Calculated properties

single Au adatom on monolayer h-BN under 3% of biaxial tension by transition-state theory on HSE06//r2SCAN+rVV10 (remark: the same calculation in r2SCAN+rVV10 missed its lab check on barriers; the prefactor is assumed, and may be tenfold off; only a scale, as the barrier is under 3 kT) → per-path rate constant for hopping in the lowest-barrier direction at 25 °C 2.9e+12 s⁻¹, per-path rate constant for hopping in the lowest-barrier direction at 100 °C 4.2e+12 s⁻¹, per-path rate constant for hopping in the lowest-barrier direction at 250 °C 7e+12 s⁻¹, per-path rate constant for hopping in the lowest-barrier direction at 400 °C 9.9e+12 s⁻¹
amorphous In-Zn oxide (In:Zn = 5:1), In atom (bonded to 6 O; 2.57 Å from the defect) at interstitial H (charge +1; as a hydroxyl; nearest metals Zn at 2.3 Å, Zn at 2.3 Å, In at 2.5 Å, In at 2.6 Å and In at 2.7 Å) by LAK on r2SCAN geometries (remark: such values missed their lab check, which had only other elements; a learned potential made the glass) → indium-115 quadrupolar coupling C_Q -235 MHz
polar Pca2₁ Hf0.5Zr0.5O2 with cation-site fractions of 12.5% Al and 6.25% Mo, zero stress, one Hf13Zr13Al4Mo2O64 special quasirandom structure (SQS) by r2SCAN+rVV10 → average volume per cation 33.09 Å³, mean displacement of the anions along the polar axis from the cubic fluorite positions 0.189 Å
(101)-oriented alpha-cristobalite SiO2 with a silanol number of 4.9 OH/nm2 (all single silanols), reaction O-Y(MeCp)2* + H2O → O-Y(MeCp)(OH)* + MeCpH (co-reactant's ligand exchange; following O-H* + Y(MeCp)3 → O-Y(MeCp)2* + MeCpH; the grafted Y is bonded to one O and one OH of the surface), simulation cell of area 1.63 nm² by HSE06-D3(BJ)//r2SCAN+rVV10 with a ωB97M-V cluster correction (remark: not checked against measurements) → energy of the separated products relative to the separated reactants 0.81 eV, pre-desorption reaction energy E_rxn (vs. separated reactants) -0.37 eV, E_des of the gas-phase product 1.18 eV
a single Mn adatom on monolayer MoSe2 by r2SCAN+rVV10 (remark: this method missed its lab check on metal adatoms) → adatom binding energy relative to the free atom (negative = bound) -0.880 eV
diamond-cubic germanium (No. 227), Sn_Ge–H_i, at the measured lattice, charge 0, spin 1/2, about C3v symmetry, nucleus: Ge with 4 Ge at 2.45 to 2.46 Å, 9.14 Å from the atom with the most spin, mean of 3 alike by r2SCAN on HSE06 geometries (remark: this charge is never the stable one; sensitive to the k-mesh) → Voronoi atomic spin population ρ 0.008 electrons
hafnium disilicide (HfSi2) (No. 63), freestanding (010) thin film (t = 3.89 nm), 26-atomic-layer slab, both surfaces Si-terminated, unrelaxed spacing of 2.10 Å to the subsurface Hf layer, T = 300 K, transport along [100] by PBEsol + non-self-consistent spin-orbit coupling on rescaled r2SCAN geometries (remark: not checked against measurements) → ballistic conductance per unit width 16.3 G₀/nm, ballistic conductance per unit cross-sectional area 0.326 ×10¹⁵ S/m², conductance per unit cross section relative to bulk in the ballistic limit 0.883, conductivity relative to bulk at the same constant relaxation time 0.725
a-In–Ga–Zn–O with cation ratio In:Ga:Zn = 1:1:2, O atom (bonded to 2 In and 1 Ga; 3.97 Å from the defect) at interstitial H (charge +1; as a hydroxyl; nearest metals Zn at 2.3 Å, Zn at 2.4 Å, Ga at 2.8 Å, Zn at 3.1 Å and Ga at 3.2 Å) by LAK on r2SCAN geometries (remark: such values missed their lab check; a learned potential made the glass) → ¹⁷O quadrupolar coupling constant C_Q 4.69 MHz
monoclinic hafnia (No. 14), Ca_Hf–Sn_Hf, charge -1, spin 1/2, about C1 symmetry, nucleus: Hf with 7 O at 2.04 to 2.21 Å, 3.14 Å from the atom with the most spin by hybrid DFT (HSE06) (remark: this charge is never the stable one; the isotropic part lacks core polarization) → isotropic component of the ¹⁷⁷Hf hyperfine tensor -8.78 MHz, axial part (A∥ − A_iso)/2 of the ¹⁷⁷Hf hyperfine tensor -0.43 MHz
hydroxyl-covered monoclinic ZrO2(-111) with a bridging OH density of 4.5 × 10¹⁴ cm⁻², surface O atom (bonded to H and Zr, and to Si of the adsorbate; 0.4 Å above the adsorbate-free surface's top heavy atom) beside intact adsorbed SiHCl3, adsorbed at an areal density of 0.75/nm² by r2SCAN+rVV10 (remark: at best metastable, as a reacted form is lower; a bond of the surface opens) → interatomic distance between bonded O and H atoms 0.96 Å, interatomic distance between bonded O and Zr atoms 2.20 Å, oxygen–silicon bond distance to the adsorbate 1.77 Å
a-Ga-Zn-O (cation ratio Ga:Zn = 5:1), Ga atom (bonded to 4 O at 1.79 to 1.88 Å) (the lower in coupling of 2 such), quenched sample no. 8, free of defects by HSE06 on r2SCAN geometries (remark: such values missed their lab check; a learned potential made the glass) → nuclear quadrupole coupling constant C_Q of ⁷¹Ga -19.1 MHz
product complex of the gas-phase silylation ScCp2Cl + SiH4 → Sc(SiH3)CpCl + CpH, in the singlet electronic state by PW6B95-D3(BJ)//ωB97X-D3(BJ) (remark: not checked against measurements) → H_rel (298 K, separated reactants as zero) 119.4 kJ mol⁻¹
α-aluminum oxide, N_O, spin magnetic moments of 1 and 0 μB in charge states 0 and -1, respectively by HSE06 + one-dimensional multiphonon theory (remark: from an extrapolated curve; other routes probably dominate; such values missed their lab check badly, and real capture can be far faster) → direct MPE hole capture cross section at 300 K (initial charge -1) 4.1e-18 cm², direct MPE hole capture cross section at 150 K (initial charge -1) 5.5e-18 cm², direct MPE hole capture cross section at 450 K (initial charge -1) 5.6e-18 cm², Cp (300 K, direct multiphonon capture, defect charge q = -1 before capture) 3.3e-11 cm³/s, Ea(σp) near 300 K, q = -1 before capture 0.01 eV
a free-standing (100) film of 6 cation layers cut from antipolar orthorhombic (Pbca) Hf0.5Zr0.5O2, indexed on a 10.0 × 5.2 × 5.1 Å cell, Hf and Zr in alternate planes, with 1 HCl taken up on each face per 27 Å² cell by r2SCAN+rVV10 (remark: not checked against measurements) → mean QTAIM charge of the cations in cation plane 1 from the surface (top and bottom averaged) 2.62 e, mean QTAIM charge of the cations in cation plane 2 from the surface (top and bottom averaged) 2.67 e, mean QTAIM charge of the cations in cation plane 3 from the surface (top and bottom averaged) 2.67 e
Te-substitutional F in freestanding ML 2H-MoTe2 by hybrid DFT (HSE06) (remark: such sites, shapes and spins missed their lab check) → minimum F–Mo distance for defect charge -2 2.13 Å, Bader charge of the F atom in charge state -2 -0.76 e
interface-adjacent H interstitial in the Al2O3/In0.5Ga0.5As(110) heterostructure, 6.0 Å into the amorphous Al2O3 from interface 2, the lower (110) face of In0.5Ga0.5As against Al2O3, bonded to 1 O at charge +1, bonded to 2 Al at charge -1 by hybrid DFT (HSE06) (remark: one site in one model) → total spin moment in charge state +1 0.00 Bohr magnetons, shortest bond distance from the H atom, to a neighbouring O, charge state +1 0.983 Å, Q(H) from IAO analysis, charge state +1 0.39 e
the gas-phase reaction SiH3Ph → SiH2 + C6H6 by PBE0-D3(BJ) (remark: not checked against measurements) → single-step entropy of activation, ΔS‡, at 298 K and 1 bar -3 J/(mol K)
molybdenum phosphide (MoP) (No. 187), solute Cr atoms, rich limits from the elemental reference phases or the onset of spontaneous vacancy formation, neglecting secondary compound phases by optB86b-vdW on r2SCAN geometries (remark: the same calculation in r2SCAN missed its lab check) → Q (V_Mo mechanism, equilibrium, Mo-rich, from the most stable site) 6.14 eV, equilibrium Ea for Mo-vacancy-assisted diffusion from the ground-state site, P-rich 4.77 eV
wurtzite aluminum nitride, Ge_Al–Zn_Al, most stable configuration of each charge state by DD-r2SCAN (remark: the pair may not be bound; not checked against measurements) → lowest principal value of the elastic dipole tensor for q = -2, EF = E_VBM (positive = expansive) 13.9 eV, elastic dipole P_mid (intermediate eigenvalue, positive for outward expansion of the crystal), charge -2, EF = VBM 20.8 eV, P_max(q = -2, EF = E_VBM), largest eigenvalue of the elastic dipole tensor (positive = expansion) 21.7 eV
AlH3(N(CH3)3) adsorbed on Mo(110) precovered with 2.9 (CH3)3CN per nm², A = 1.75 nm² by rev-vdW-DF2 (remark: it may split as it lands) → net Bader charge of the adsorbate -0.06 e, adsorption-induced work function change -0.67 eV, upper end of the adsorbate's harmonic vibrational spectrum 3098 cm^-1
iridium (Ir) (No. 225), decohesion at a (111) layer of interstitial hydrogen atoms, 1 H per primitive in-plane unit cell (planar density 15.63 × 10¹⁴ cm⁻²), electrically neutral cell, fracture plane between layers originally 2.22 Å apart by r2SCAN+rVV10 on r2SCAN geometries (remark: not checked against measurements) → change in rigid work of separation per H atom relative to the pure crystal -1.33 eV, maximum traction under rigid separation (estimated at the r2SCAN peak-traction opening) 20.9 GPa, relative change in cohesive strength vs. the pure crystal (estimated at the r2SCAN peak-stress separation) -54.0 %
reaction Ru(CH2CHCHCH2)(PhEt)* + O* → Ru(CH2CHCHCH2)* + cyclo[C(CH2CH3)CH(O)CHCHCHCH]* on Ru(10-15) precovered with 5.9 O per nm², 1.69 nm² cell, PhEt: ethylbenzene by harmonic transition-state theory on optB88-vdW//rev-vdW-DF2 (remark: the same calculation in rev-vdW-DF2 missed its lab check on clean surfaces' barriers; the layer rearranges into a higher form than its reference, and a lower one may exist; the search may have missed a lower arrangement of the layer; only an estimate, as no saddle converged; may be too fast, as any rise to the separated fragments isn't counted) → log10 k_fwd (s⁻¹ per site, unit coverages) at 200 °C -1.2, log10 k_fwd (s⁻¹ per site, unit coverages) at 300 °C 1.2, log10 k_fwd (s⁻¹ per site, unit coverages) at 400 °C 3.0
a-In–Ga–Zn–O with cation ratio In:Ga:Zn = 2:1:2, O atom (neighbours Zn at 2.01 Å (which has 4 O), In at 2.03 Å (4 O), In at 2.10 Å (5 O)), quenched sample no. 6, free of defects by r2SCAN ΔSCF (remark: not checked against measurements; a learned potential made the glass) → oxygen 1s core-level binding energy minus its mean value in the film without defects -0.48 eV
hydroxylated wurtzite ZnO(10-10), with 3.0 terminal OH, 3.0 bridging OH and 3.0 H2O per nm², surface O atom (bonded to H and Zn, and to Hf of the adsorbate; accepting an H bond from O; 0.1 Å above the adsorbate-free surface's top heavy atom) beside the adsorbed product of the step O-H* + Hf(NEtMe)4 → O-Hf(NEtMe)3* + HNEtMe, coverage 0.75 per nm² by r2SCAN on r2SCAN+rVV10 geometries (remark: the product may have lower forms) → ground-state q_Bader(O) -1.32 e, final-state Bader charge of O, including the core-hole charge -0.84 e